DFT results

MnAsSe4 (space group No. 12) by rVV10+SOC → magnetization M 0.4 μB per atom
Pt5In (space group P-62m), Co substituting for Pt (next to 3 In and 9 Pt), 6.67% Co by DFT-PBEsol → average DOS within approximately ±0.4 eV of the Fermi level 0.962 states/eV per atom, spin polarisation near the Fermi level -23.88 %, cell spin magnetic moment 3.2 μB, highest spin moment of any atom 1.977 μB
FeIr5 (space group No. 65), neutral Fe vacancy (V_Fe), in the iridium-rich limit, using a cell of 48 atoms by DFT-PBEsol → defect formation energy 2.1 eV
Ti3Ga5 (space group Pmmm), W substituting for Ti (next to 8 Ga and 4 Ti), 1 in 12 by r2SCAN-L → average DOS within approximately ±0.4 eV of the Fermi level 0.457 states/eV per atom
MoFeCo3 (space group No. 1) by CHGNet 0.3.0 (machine-learned potential) → Hill-averaged shear modulus GH 58.16 GPa, Hill-averaged Young's modulus 158.5 GPa, ν (Hill average) 0.363, longitudinal sound velocity vl (polycrystalline) 5.382 km/s, transverse acoustic velocity vT in polycrystalline form 2.498 km/s, Debye temperature (elastic) 368.9 K
K4Ag2SbBi (space group No. 38), neutral K vacancy (V_K) (site 2 of 2), cell size N_atoms = 32 by DFT-HSE06 → theoretical largest Eg near the Fermi energy 1.323 eV, theoretical gap between the highest occupied and lowest unoccupied levels 0.000 eV, highest spin moment of any atom 0.155 μB
PbCdOCl2 (space group No. 14) by DFT-HSE06 → volume 24 Å³/atom
Sc3RuRh2Ga3 (space group No. 189), neutral Ga vacancy (V_Ga), cell size N_atoms = 27 by HSE03 → average DOS within approximately ±0.4 eV of the Fermi level 0.580 states/eV per atom
CsPdO6I (space group P312), neutral Cs interstitial, 27-atom cell, from the pure elements by DFT-r2SCAN → defect formation energy -1.6 eV
Al3Sb2As (space group Cmcm) by DFT-HSE06 → theoretical bandgap 0.0 eV
PdCu4In (space group No. 216), Sn atom occupying an In lattice site (Sn_In), 1 out of 4 by r2SCAN+SOC → ΔE_sub 0.3 eV
NiCu4 (space group I4/m) by r2SCAN+rVV10 → volume 11 Å³/atom
Li5ReN4 (space group Pmmn), (010) surface, 10.0 Å film by PET-OMat-S (machine-learned potential) → surface energy γ 0.9 J/m2
Sc4PAsSb2 (space group P2/m) by SCAN+rVV10 → average DOS within approximately ±0.4 eV of the Fermi level 0.201 states/eV per atom
Sr4In2Au6Sn3Ge5 (space group Fmm2) by DFT-r2SCAN (remark: doubtful: the k-mesh, or the interpolation on it, may be too coarse) → unit-cell edge length a 8.910 Å, b 9.041 Å, c lattice constant 23.30 Å
Sr2PdCu3Sn4 (space group No. 21) by DFT-PBEsol → average DOS within approximately ±0.4 eV of the Fermi level 0.446 states/eV per atom
BaCo2P4 (space group No. 139), Fe atom occupying a Co lattice site (Fe_Co), 1 out of 8 by DFT-PBEsol → average DOS within approximately ±0.4 eV of the Fermi level 0.595 states/eV per atom
La3Se4 (space group I-43d), P substituting for Se, 12.5% P by DFT (LDA) → average DOS within approximately ±0.4 eV of the Fermi level 0.570 states/eV per atom
zinc-blende InSb, Nb atom occupying an In lattice site (Nb_In), 1 out of 16 by DFT-PBEsol (remark: doubtful) → ΔE_sub 2.1 eV
RbCdInI6 (space group No. 149) by DFT-PBEsol → second-order elastic constant C33 9.01 GPa, second-order elastic constant C44 4.34 GPa, highest Γ-point phonon frequency of the simulation cell 148.2 1/cm, ν (Hill average) 0.340, longitudinal sound velocity vl (polycrystalline) 1.874 km/s, transverse acoustic velocity vT in polycrystalline form 0.922 km/s
Zr8Ga3Co (space group No. 89) by DFT-r2SCAN → average DOS within approximately ±0.4 eV of the Fermi level 1.163 states/eV per atom, Hill-averaged shear modulus GH 22.08 GPa, Hill-averaged Young's modulus 62.23 GPa, E_mix (ref. Zr2Co and Zr2Ga, both I4/mcm) 45.82 meV atom⁻¹, ν (Hill average) 0.409, longitudinal sound velocity vl (polycrystalline) 4.542 km/s
Zr2VCu3 (space group No. 166) by DFT-r2SCAN → second-order elastic constant C13 71.15 GPa, second-order elastic constant C33 210.1 GPa, second-order elastic constant C44 53.10 GPa, highest spin moment of any atom 2.027 μB, ν (Hill average) 0.330, longitudinal sound velocity vl (polycrystalline) 4.824 km/s
MgSc2Pd4Sn (space group No. 166), (11-20)-oriented surface, 6.8 Å thick by PET-MAD-S 1.6 (machine-learned potential) → surface energy γ 1.2 J/m2
CaYAgAl (space group F-43m), neutral Y vacancy, 32-atom cell, from the pure elements by DFT-r2SCAN → defect formation energy 2.6 eV